Computed values

DFT-PBEsol predicts that an ordered alloy with Ge on 1 of 16 Mo sites in Mo in Im-3m (neutral Mo15Ge cell of symmetry Pm-3m) has an average lattice parameter a referred to the host unit cell of 3.125 Å.
DFT-r2SCAN predicts that an ordered alloy with Hf on 1 of 16 Cu sites in Cu in Fm-3m (neutral Cu15Hf cell of symmetry Im-3m) has an average lattice parameter a referred to the host unit cell of 3.641 Å.